{"compound": "In2AlPAs2", "space_group": "#8", "system": "(010) slab, 8.2 Å film", "method": "RPBE", "E_vac − E_VBM [eV]": 5.07}
{"compound": "La2Pd2Cd", "space_group": "#127", "method": "DFT-PBEsol", "volume per atom [Å3/atom]": 23.7}
{"compound": "h-scandium nitride", "space_group": "#194", "method": "DFT-PBE", "enthalpy of formation [eV/atom]": -1.83, "experiment": "ScN (Fm-3m): formation enthalpy -284.5 kJ/mol (single crystal, 298 K)"}
{"compound": "Sn2GeSb6S3Te9", "space_group": "#8", "method": "optB88-vdW", "remark": "doubtful: it includes the strain energy of another functional's geometry", "enthalpy of formation [eV/atom]": -0.22}